DFT results

Within r²SCAN+rVV10, the band of the antisymmetric Hf-Cl stretch of Cl bonded to Hf (one mode per cell) at the reacting site after the step N-H* + HfCl4 → N-HfCl3* + HCl on α-cristobalite SiO2(101) at a coverage of 4.9 NH2 nm⁻² (1.6 nm² surface cell) (remark: one of several forms of this termination; the product may have lower forms; less sure, as it couples to atoms that were held) is found to have a fraction of the band's vibrational character from the assigned motion of 72 %.

The band of the bend of OH bonded to Si (one mode per cell) at the reacting site after the step O-H* + MoO2Cl2 → O-MoO2Cl* + HCl on Si(100)-(2×1) with coadsorbed OH and H (one pair per dimer, all OH along one edge of the dimer row) (1.2 nm² surface cell) was studied in r²SCAN+rVV10 (remark: the product may have lower forms), where its fraction of the band's vibrational character from the assigned motion equals 60 %.